At the r2SCAN+rVV10 level, NaBr·2H2O in P21/c shows an electric field gradient Vzz at Na of -0.66 ×10²¹ V/m², a Na quadrupolar asymmetry parameter ηQ of 0.58, a magnitude of e²qQ/h at the Na site of 1.67 MHz, a Na NQR frequency ν_NQR (highest line) of 0.879 MHz, an electric field gradient Vzz at Br of 2.91 ×10²¹ V/m² and a Br quadrupolar asymmetry parameter ηQ of 0.36.

At the r2SCAN+rVV10 level, C13H9BrOS in P21 shows a per-atom electron population of the occupied S(3p) states of 3.7, a sulfur 3p band centre (filled states only, valence band top at zero) of -3.52 eV, a per-atom electron population of the occupied Br(4p) states of 5.0 and a bromine 4p band centre (filled states only, valence band top at zero) of -2.47 eV.